First-principles data

At the LDA on r²SCAN+rVV10 geometries level, a short-circuited TiN(111)/Hf0.5Zr0.5O2(001)/TiN(111) capacitor with a polar Pca2_1 film and N-terminated electrodes (8-cation-layer single-domain film, chemically ordered alloy, rock-salt TiN electrodes strained to match it, abrupt interfaces, polarization relative to cubic fluorite, H-enriched top interface (1/2 atom added per outermost cation), polarized toward the bottom electrode) (remark: not checked against measurements; an electrode reconstructed; an electrode reconstructed in the reference capacitor; includes any change in the interface's reconstruction) shows an energy change from the stoichiometric interface (relative to H2 at 0 K, uncorrected) of -1.50 eV per H added. According to PBEsol on r²SCAN+rVV10 geometries, a shorted FeCAP made of (001)-oriented Pca21 HfO2 and W(110) electrodes (8 cation planes thick, bcc W strained to fit the film, abrupt single-domain model, polarization counted from cubic fluorite, with 1/2 H added for each outermost cation at its top interface, polarized toward the top interface) (remark: not checked against measurements; includes any change in the interface's reconstruction) has an energy change from the stoichiometric interface (relative to H2 at 0 K, uncorrected) of -0.71 eV per H added.